Computed values

With DFT (LDA), we obtain for the (110) face of ScTaRu₂ (#225) (d_slab = 6.7 Å) (remark: doubtful: it includes the strain energy of another functional's geometry) a surface energy of 2.9 J/m².